[PET-OMAD-S (machine-learned potential)] Cu3In2Ag (space group Amm2, orthorhombic): lowest ω_opt(Γ) (< 0 if imaginary) = -52.07 cm⁻¹